First-principles data

Compound & Space group & System & Method & Result \\
\hline
CaMgAsI & Pmm2 & - & DFT-PBEsol & longest distance from I to its first shell of neighbours 3.135 Å \\
GaB₃N₂P₂ & Cm & - & rev-vdW-DF2 & mean electron effective mass 0.45 m_e \\
NaNb4O5F & P4/mmm & +1% biaxial strain in the (001) plane & DFT-PBEsol & volume 12.9 Å³/atom \\
HfZr2TiO8 & Cm & - & DFT-r2SCAN & calculated smallest direct gap 3.507 eV \\